Relaxed structures from a DFT study of a regular Hf-O bond near the interface of HfO2 on Ge(001)

They can include metastable forms and reference structures, such as a clean host or a free molecule. Learned potentials proposed many of the starting structures, and made any amorphous part.

A reaction's end (Ge88H6Hf37O86), relaxed in r2SCAN:
217
Lattice="11.3521 0 0 0 11.3521 0 -0.0988 -0.4446 27.7928" pbc="T T T"
Ge 11.075 8.847 0.401
Ge 0.411 2.487 0.482
Ge 8.194 5.541 0.518
Ge 5.887 7.973 0.491
Ge 2.711 0.068 0.596
Ge 8.745 0.035 0.652
Ge 5.155 3.256 0.662
Ge 3.346 5.031 0.668
Ge 9.852 7.06 1.651
Ge 7.098 9.821 1.706
Ge 4.24 1.396 1.938
Ge 1.318 9.924 1.936
Ge 10.111 1.433 2.041
Ge 1.504 4.116 1.958
Ge 6.973 4.124 2.041
Ge 4.241 6.919 1.955
Ge 11.315 5.635 3.146
Ge 8.508 8.439 3.229
Ge 5.69 11.237 3.204
Ge 2.788 8.435 3.25
Ge 8.528 2.771 3.353
Ge 2.815 2.694 3.454
Ge 5.673 5.618 3.467
Ge 0.024 11.282 3.483
Ge 7.106 1.275 4.691
Ge 9.94 4.252 4.708
Ge 1.381 6.992 4.66
Ge 9.892 9.819 4.748
Ge 4.249 9.856 4.676
Ge 4.245 4.151 4.805
Ge 7.116 7.074 4.765
Ge 1.431 1.329 4.893
Ge 5.7 2.709 6.138
Ge 2.799 5.597 6.128
Ge -0.014 8.395 6.121
Ge -0.022 2.805 6.181
Ge 8.527 5.643 6.165
Ge 5.659 8.465 6.151
Ge 2.877 11.236 6.206
Ge 8.493 11.252 6.153
Ge 7.103 4.164 7.539
Ge 4.217 7.018 7.543
Ge 4.301 1.323 7.605
Ge 9.903 1.343 7.566
Ge 1.423 4.206 7.593
Ge 9.946 7.025 7.609
Ge 1.407 9.801 7.556
Ge 7.087 9.865 7.588
Ge -0.013 -0.109 8.95
Ge 5.643 5.574 8.933
Ge 5.699 -0.093 9.03
Ge 2.857 2.765 8.982
Ge 8.517 2.783 8.993
Ge 0.011 5.604 9.016
Ge 2.798 8.397 8.999
Ge 8.53 8.475 9.006
Ge 1.413 1.312 10.333
Ge 7.071 7.009 10.312
Ge 7.12 1.355 10.415
Ge 4.247 4.197 10.435
Ge 9.98 4.165 10.42
Ge 4.231 9.82 10.378
Ge 1.373 7.026 10.479
Ge 9.955 9.879 10.481
Ge 8.554 5.683 11.717
Ge 2.812 -0.091 11.753
Ge 0.036 2.671 11.814
Ge 5.692 2.756 11.816
Ge 5.626 8.357 11.751
Ge 8.58 0.02 11.88
Ge 2.749 5.557 11.872
Ge 0.003 8.461 11.968
Ge 7.057 9.878 13.048
Ge 7.312 4.115 13.089
Ge 4.183 1.342 13.173
Ge 4.195 6.954 13.241
Ge 1.336 4.125 13.302
Ge 9.906 6.993 13.349
Ge 1.482 9.919 13.334
Ge 10.044 1.342 13.422
Ge 5.915 5.628 14.296
Ge 5.51 11.114 14.432
Ge 10.831 5.088 14.539
Ge 8.195 8.35 14.542
Ge 9.121 3.301 14.595
Ge 3.162 8.703 14.629
Ge 2.633 2.529 14.682
O 6.763 7.217 14.7
H 6.211 2.565 14.831
Ge 0.268 0.076 14.903
O 4.356 9.968 15.223
H 5.713 2.701 15.371
O 1.485 1.333 15.527
H 6.33 0.326 15.599
O 5.856 5.182 16.013
H 11.273 5.35 15.966
O 3.527 2.852 16.133
O 2.552 8.448 16.231
O 7.984 8.807 16.249
O 8.672 3.019 16.292
O 10.881 10.786 16.333
O 2.987 5.635 16.374
O 8.448 5.931 16.675
Hf 6.557 7.108 16.853
O -0.023 7.907 17.026
O 4.935 8.062 17.183
O 4.305 0.535 17.329
Hf 1.8 6.898 17.436
O 8.057 0.492 17.489
Hf 7.464 4.173 17.468
O 2.059 10.642 17.544
O 5.738 3.029 17.56
Hf 3.949 4.401 17.576
Hf 3.995 9.803 17.56
Hf 2.399 1.306 17.722
O 0.228 5.637 17.921
Hf 6.185 1.093 17.972
Hf 0.223 9.707 18.044
O 2.168 3.329 18.117
Hf 9.8 6.713 18.194
Hf 8.146 9.812 18.154
O 6.082 10.272 18.2
O 5.798 5.625 18.361
Hf 9.71 1.543 18.512
O 7.575 7.702 18.524
O 0.475 1.2 18.576
O 9.837 10.887 18.836
O 2.768 5.676 18.909
O 1.837 8.325 18.902
O 9.831 8.612 18.855
O 8.009 2.698 18.972
O 10.431 3.467 18.969
O 8.287 5.243 18.968
Hf 0.87 4.272 19.302
O 3.931 9.879 19.576
O 2.863 1.12 19.754
O 5.732 0.962 19.867
O 4.215 3.761 19.878
Hf 6.749 6.431 19.932
O 0.559 10.215 20.067
O 7.731 10.178 20.131
O 10.209 6.119 20.178
Hf 9.036 4.016 20.468
O 5.938 8.156 20.512
O 10.056 1.363 20.603
Hf 5.725 10.233 20.58
Hf 0.975 0.857 20.666
O 1.235 2.876 20.83
Hf 2.399 9.1 20.756
Hf 4.409 2.084 20.899
Hf 3.378 5.433 20.864
O 1.222 5.447 21.024
Hf 9.569 10.384 20.951
O 7.822 5.429 21.336
O 3.326 7.359 21.339
O 5.344 5.779 21.481
O 10.435 3.913 21.912
Hf 10.963 6.746 21.934
O 9.527 8.57 21.901
O 4.163 9.55 22.042
O 2.007 10.842 21.99
O 8.042 3.007 22.055
O 0.884 8.32 22.137
O 5.421 0.324 22.224
O 10.892 -0.137 22.364
O 8.359 0.135 22.355
Hf 5.15 7.76 22.407
O 3.201 1.751 22.48
O 5.326 3.145 22.498
Hf 0.996 3.891 22.634
O 3.023 4.399 22.551
Hf 9.657 1.833 22.736
O 6.738 9.218 22.719
Hf 6.759 4.492 22.772
Hf 3.642 -0.121 23.299
O 0.345 2.045 23.389
O 9.522 6.436 23.351
O 6.76 6.698 23.379
O 0.619 5.722 23.533
Hf 0.593 9.877 23.454
Hf 8.373 8.203 23.642
Hf 6.804 -0.183 23.732
Hf 3.849 3.205 23.981
O 4.59 7.484 24.332
O 2.43 9.873 24.306
O 9.553 3.404 24.423
O 10.322 9.058 24.435
O 9.273 0.977 24.61
O 4.999 10.426 24.62
O 6.708 1.631 24.737
O 1.858 3.69 24.673
O 7.385 4.538 24.73
O 4.886 4.725 24.782
O 3.105 1.396 24.923
O 7.963 9.883 24.891
O 0.283 -0.143 25.136
Hf 9.377 5.383 25.062
Hf 1.129 1.72 25.237
Hf 6.08 6.305 25.294
Hf 1.445 5.734 25.445
O 8.126 6.999 25.467
Hf 8.248 2.45 25.625
Hf 3.677 8.878 25.557
Hf 9.706 10.632 25.585
O 2.176 7.531 25.688
O 10.999 5.743 26.173
O 5.237 7.817 26.649
O 11.183 2.471 26.65
O 8.634 4.121 26.949
O 2.604 4.958 26.912
H 0.293 8.062 26.872
O 8.496 0.599 26.983
H 5.531 2.42 27.042
O 3.39 9.952 27.239
O 1.573 0.889 27.582
O 6.7 6.061 27.609
O 9.852 9.784 27.581

A reaction's end (Ge88H6Hf37O86), relaxed in r2SCAN:
217
Lattice="11.3521 0 0 0 11.3521 0 -0.0988 -0.4446 27.7928" pbc="T T T"
Ge 11.084 8.857 0.389
Ge 0.422 2.47 0.482
Ge 8.205 5.548 0.515
Ge 5.89 7.976 0.484
Ge 2.721 0.061 0.6
Ge 3.364 5.028 0.637
Ge 8.751 0.036 0.652
Ge 5.179 3.252 0.657
Ge 9.874 7.06 1.644
Ge 7.115 9.814 1.706
Ge 4.263 1.389 1.931
Ge 1.526 4.11 1.938
Ge 4.255 6.909 1.948
Ge 1.333 9.916 1.94
Ge 10.128 1.422 2.044
Ge 6.996 4.122 2.043
Ge -0.009 5.629 3.137
Ge 8.532 8.433 3.227
Ge 5.713 11.23 3.204
Ge 2.809 8.425 3.251
Ge 2.842 2.694 3.443
Ge 8.553 2.764 3.357
Ge 5.692 5.614 3.465
Ge 0.047 11.277 3.489
Ge 7.138 1.258 4.695
Ge 9.978 4.242 4.708
Ge 1.411 6.977 4.663
Ge 4.281 9.841 4.677
Ge 4.274 4.139 4.806
Ge 7.147 7.063 4.765
Ge 9.922 9.806 4.75
Ge 1.468 1.324 4.889
Ge 5.738 2.698 6.136
Ge 2.833 5.581 6.135
Ge 0.02 8.383 6.123
Ge 0.02 2.796 6.188
Ge 8.563 5.632 6.164
Ge 5.697 8.452 6.158
Ge 2.916 11.227 6.202
Ge 8.528 11.233 6.164
Ge 7.15 4.145 7.54
Ge 4.263 6.993 7.55
Ge 4.351 1.305 7.604
Ge 9.948 1.325 7.568
Ge 1.467 4.191 7.613
Ge 9.985 7.011 7.613
Ge 1.451 9.787 7.552
Ge 7.133 9.837 7.609
Ge 5.698 5.55 8.944
Ge 0.035 -0.128 8.951
Ge 5.755 -0.102 9.04
Ge 2.919 2.744 8.99
Ge 8.569 2.767 8.996
Ge 0.045 5.595 9.027
Ge 2.844 8.379 8.994
Ge 8.576 8.439 9.036
Ge 1.467 1.294 10.331
Ge 7.192 1.338 10.432
Ge 10.019 4.151 10.435
Ge 7.128 6.955 10.354
Ge 4.288 9.794 10.366
Ge 4.322 4.162 10.452
Ge 1.416 7.018 10.482
Ge 10.014 9.858 10.49
Ge 2.857 -0.132 11.735
Ge 0.102 2.672 11.805
Ge 2.808 5.537 11.843
Ge 8.588 5.606 11.796
Ge 5.687 8.344 11.75
Ge 8.662 0.006 11.897
Ge 5.787 2.732 11.862
Ge 0.052 8.446 11.993
Ge 7.14 9.852 13.044
Ge 4.282 1.256 13.136
Ge 7.39 4.023 13.247
Ge 4.249 6.919 13.207
Ge 1.421 4.113 13.291
Ge 10.17 1.323 13.424
Ge 9.967 6.954 13.376
Ge 1.558 9.901 13.352
Ge 5.949 5.606 14.299
Ge 5.579 11.044 14.438
Ge 2.766 2.495 14.577
Ge 10.943 5.074 14.573
Ge 8.247 8.314 14.551
Ge 3.214 8.637 14.618
Ge 9.301 3.229 14.707
O 6.786 7.217 14.675
Ge 0.424 0.126 14.926
O 4.475 9.832 15.195
H 6.397 0.327 15.564
O 1.671 1.39 15.552
O 3.858 3.139 15.852
H 4.836 2.827 15.985
O 5.833 5.252 16.022
H 0.025 5.356 15.999
O 2.54 8.46 16.215
O 7.994 8.782 16.252
O 10.931 10.901 16.32
O 2.889 5.651 16.44
O 9.063 2.963 16.47
O 8.453 5.888 16.633
O 6.148 2.774 16.772
Hf 6.54 7.1 16.829
O 11.263 7.978 17.041
O 4.235 0.404 17.096
O 4.892 7.97 17.233
Hf 7.563 4.13 17.36
O 7.959 0.505 17.488
Hf 1.704 6.941 17.458
Hf 3.944 9.739 17.534
O 2.025 10.65 17.604
Hf 3.853 4.462 17.688
Hf 6.024 1.065 17.864
Hf 2.457 1.304 17.884
O 2.052 3.357 17.93
O 0.142 5.698 17.991
Hf 0.178 9.776 18.049
Hf 8.084 9.85 18.135
O 6.022 10.251 18.133
H 4.221 2.39 18.201
Hf 9.713 6.763 18.26
Hf 9.652 1.6 18.413
O 5.731 5.476 18.377
O 7.539 7.671 18.509
O 0.453 1.256 18.62
O 9.796 10.941 18.753
O 8.229 5.262 18.947
O 2.665 5.689 18.94
O 1.793 8.354 18.913
O 9.773 8.669 18.927
O 7.947 2.744 18.956
O 10.369 3.499 18.998
Hf 0.826 4.239 19.263
O 3.904 9.883 19.554
O 5.684 0.954 19.818
O 2.803 1.069 19.855
O 4.109 3.861 19.95
Hf 6.653 6.395 19.911
O 7.687 10.201 20.101
O 0.48 10.252 20.082
O 10.086 6.173 20.219
Hf 8.951 4.032 20.465
O 5.895 8.156 20.489
O 10.008 1.361 20.591
Hf 5.689 10.253 20.57
Hf 0.854 0.89 20.733
Hf 4.377 2.106 20.847
O 1.225 2.913 20.819
Hf 2.359 9.154 20.755
Hf 3.265 5.488 20.921
Hf 9.544 10.381 20.894
O 1.115 5.465 21.025
O 7.711 5.417 21.323
O 3.264 7.418 21.349
O 5.256 5.816 21.508
O 10.363 3.885 21.897
Hf 10.905 6.79 21.932
O 9.486 8.596 21.897
O 4.123 9.588 22.023
O 1.944 10.87 22.015
O 7.976 3.017 22.074
O 0.844 8.346 22.131
O 5.387 0.351 22.203
O 8.308 0.144 22.335
O 10.829 -0.149 22.351
Hf 5.117 7.79 22.397
O 3.191 1.782 22.464
O 5.265 3.16 22.454
Hf 0.906 3.911 22.63
O 2.931 4.456 22.597
Hf 9.591 1.831 22.705
O 6.693 9.245 22.691
Hf 6.678 4.503 22.799
Hf 3.606 -0.097 23.287
O 0.323 2.019 23.316
O 9.456 6.455 23.322
O 6.734 6.729 23.372
Hf 0.555 9.888 23.457
O 0.521 5.731 23.559
Hf 8.331 8.23 23.621
Hf 6.771 -0.149 23.71
Hf 3.796 3.219 23.944
O 4.571 7.503 24.329
O 2.401 9.884 24.305
O 9.576 3.422 24.429
O 10.281 9.061 24.433
O 9.245 0.993 24.599
O 4.962 10.45 24.605
O 6.693 1.664 24.721
O 1.782 3.693 24.669
O 7.403 4.551 24.738
O 4.932 4.733 24.66
O 3.051 1.413 24.903
O 7.919 9.906 24.872
Hf 9.382 5.407 25.038
O 0.24 -0.136 25.128
Hf 1.077 1.73 25.199
Hf 6.081 6.327 25.283
Hf 1.413 5.739 25.445
O 8.108 7.016 25.457
Hf 3.656 8.89 25.544
Hf 8.238 2.486 25.609
Hf 9.662 10.642 25.575
O 2.153 7.534 25.677
O 10.981 5.759 26.203
O 5.228 7.817 26.644
O 11.175 2.458 26.658
O 2.652 4.959 26.866
H 0.315 8.084 26.863
O 8.483 0.599 26.986
H 5.563 2.417 27.038
O 8.64 4.125 26.951
O 3.397 9.944 27.244
O 1.573 0.869 27.587
O 6.707 6.064 27.61
O 9.851 9.785 27.573
